## YCu2In5 (space group Immm, orthorhombic)
r2SCAN meta-GGA results
(ρλ)_max (worst transport axis): 24.6 ×10⁻¹⁶ Ω m²